Simulation summary

formula	symmetry	system	theory	remark	result
Ag12NiIn3	#123	ε_[001] = +2.4%, uniaxial	SOGGA11	-	DOS near EF (about ±0.4 eV) 0.379 states/eV per atom
HgTe	F-43m	-2% biaxial strain in the (110) plane	B1WC	-	strain energy Es 6.500 meV/atom; ⟨σ∥⟩ (tension positive) -1.452 GPa
YAgAl	#44	-	HSE12s	-	calculated band-gap energy 0.00 eV
ordered Hg0.5Zn0.5Se	#46	-	r2SCAN	-	calculated band-gap energy 0.34 eV
MgPd2Ag	#123	-	r2SCAN	-	lattice parameter a 4.179 angstrom; unit-cell edge length c 3.624 angstrom; crystal density 9.054 g/cm³; mean nearest-neighbour distance 2.766 angstrom; minimum pair distance r_min around Pd sites 2.766 angstrom
ilmenite-type zinc metasilicate	#148	+2% biaxial strain parallel to (10-10), zero out-of-plane strain	rigid-ion Morse (force field)	-	strain energy Es 9.383 meV/atom; ⟨σ∥⟩ (tension positive) 7.637 GPa
iron monosilicide (FeSi)	#194	initially NiAs-type	MACE-MPA-0 (machine-learned potential)	-	mean atomic volume 11.0 Å3/atom
Fe7Co	#139	-	PBEsol	-	elastic constant C44 122.2 GPa; isotropic Poisson ratio (VRH) 0.290; speed of sound (longitudinal, polycrystalline) 6.300 km/s; shear sound speed (polycrystalline) 3.425 km/s; Debye temperature (elastic) 512.5 K
CsRb2Ag3As2	#166	-	vdW-DF-cx	-	harmonic mean of the directional hole effective masses 0.805 m0
RuRh2Al3	#123	-	r2SCAN	-	ΔHf -1.06 eV atom⁻¹
ordered Hf1.5Zr0.5N2O	#38	-	vdW-DF3-opt1	-	calculated band-gap energy 1.78 eV
HfNb3C2P2	#156	lattice fixed to that of TiNb3C2P2	HSE06	-	calculated band-gap energy 0.00 eV
Ca2IrBiO6	#2	lattice fixed to that of Sr2IrBiO6	HSE06	-	magnetization M 0.20 μB/atom
Na3Sr3Sb2Bi	#189	-	r2SCAN	-	compression modulus 31 GPa
PtPdNi2	#166	spin-unpolarized	N12	doubtful: it includes the strain energy of another functional's geometry	total energy relative to the FM-initialised calculation 39.07 meV per Ni atom
KTlO	#12	ε_[100] = -0.8%, uniaxial	r2SCAN	-	harmonic mean of the directional hole effective masses 1.588 m0; strain energy Es 0.213 meV/atom; uniaxial stress (+ tensile, − compressive) -0.246 GPa